First-principles data

| Compound | Symmetry | Method | Result |
|---|---|---|---|
| B-type dysprosium(III) oxide | - | r²SCAN | nearest neighbours (Dy–O) 2.19 Å |
| ScAu₂Al₂ | P4/nmm, #129 | r²SCAN | nearest neighbours (Au–Al) 2.41 Å; nearest neighbours (Sc–Au) 3.19 Å |
| Cs2CoP4O12 | P21/c | r2SCAN+U | nearest neighbours (P–O) 1.48 Å; nearest neighbours (Co–O) 2.08 Å; nearest neighbours (Cs–O) 3.07 Å |
| Pt₇Al₂Sn | I4/mmm, #139 | r²SCAN | nearest neighbours (Pt–Al) 2.49 Å; nearest neighbours (Pt–Pt) 2.85 Å; nearest neighbours (Pt–Sn) 2.85 Å |